First-principles data

Compound & Case & Functional & Remark & ¹¹⁵In nuclear quadrupole coupling constant (C_Q) [MHz] & EFG asymmetry parameter η \\
\hline
a-InGaZnO4 & In atom (bonded to 5 O and 1 H; to 6 O without the defect; 1.98 Å from the defect) at an O vacancy holding one H (charge +1; as H on metal; the missing O was bonded to 3 In and 1 Ga; nearest metals In at 2.2 Å, Ga at 2.3 Å, In at 2.3 Å, In at 2.7 Å and Ga at 3.6 Å) & r2SCAN meta-GGA & such values missed their lab check, which had only other elements; a learned potential made the glass & 195 & 0.83 \\